First-principles data

amorphous In-Ga-Zn oxide (In:Ga:Zn = 1:4:1), O atom (bonded to 3 Ga; 3.05 Å from the defect) at an O vacancy (charge +2; the missing O was bonded to 3 Ga; nearest metals Ga at 1.6 Å, Ga at 2.3 Å, Ga at 3.0 Å, Ga at 3.2 Å and Ga at 3.3 Å)
functional: r2SCAN meta-GGA
remark: such values missed their lab check; a learned potential made the glass; includes a lasting rearrangement of the glass
¹⁷O quadrupole coupling constant (C_Q): 5.42 MHz
asymmetry η_Q of the quadrupole coupling tensor: 0.22